{"compound": "hexagonal MoP(11-20) slab", "space_group": "P-6m2", "system": "slab thickness = 4.9 Å", "method": "DFT (PBEsol)", "remark": "doubtful: it includes the strain energy of another functional's geometry", "surface energy γ [J/m2]": 2.5}
{"compound": "monoclinic ordered Mg0.75Zn0.25O(010) slab", "space_group": "C2/m", "system": "slab thickness = 7.6 Å", "method": "SevenNet-l3i5 (machine-learned potential)", "surface energy γ [J/m2]": 1.9}
{"compound": "trigonal ordered Cd0.5Mg0.5S0.5Te0.5(11-20) slab", "space_group": "P3m1", "system": "slab thickness = 8.6 Å", "method": "PBE+D3", "remark": "doubtful: it includes the strain energy of another functional's geometry", "surface energy γ [J/m2]": 0.4}
{"compound": "monoclinic ordered W0.5Mo0.5GeSi(010) slab", "space_group": "Cm", "system": "slab thickness = 4.9 Å", "method": "PET-OMat-S (machine-learned potential)", "surface energy γ [J/m2]": 2.0}
{"compound": "B19 WIr(100) slab", "space_group": "Pmma", "system": "slab thickness = 13.3 Å", "method": "DFT (PBEsol)", "surface energy γ [J/m2]": 3.0}
{"compound": "orthorhombic Ni2InBi(100) slab", "space_group": "Pmn2_1", "system": "slab thickness = 6.0 Å", "method": "DFT (PBEsol)", "surface energy γ [J/m2]": 1.1}
{"compound": "hexagonal HfMoN2(11-20) slab", "space_group": "P-6m2", "system": "slab thickness = 5.9 Å", "method": "PET-OMAD-S (machine-learned potential)", "surface energy γ [J/m2]": 2.3}
{"compound": "rhombohedral AgSbTe2(11-20) slab", "system": "slab thickness = 6.5 Å", "method": "revPBE+D3(BJ)", "surface energy γ [J/m2]": 0.8}
{"compound": "HfTiSi4", "space_group": "Amm2", "system": "(010) surface, 3.6 Å film", "method": "PET-MAD-S 1.6 (machine-learned potential)", "surface energy γ [J/m2]": 1.9}
{"compound": "monoclinic Ru2Cu3Al5(100) slab", "space_group": "C2/m", "system": "slab thickness = 6.1 Å", "method": "DFT (PBEsol)", "surface energy γ [J/m2]": 2.3}
{"compound": "rhombohedral ordered Ga0.4Al0.6As0.8Sb0.2(11-20) slab", "space_group": "R3m", "system": "slab thickness = 8.1 Å", "method": "MACE-MPA-0 (machine-learned potential)", "surface energy γ [J/m2]": 0.6}
{"compound": "monoclinic ordered In0.4Ga0.6As0.8Sb0.2(010) slab", "space_group": "Cm", "system": "slab thickness = 4.2 Å", "method": "revTPSS", "remark": "doubtful: it includes the strain energy of another functional's geometry", "surface energy γ [J/m2]": 0.4}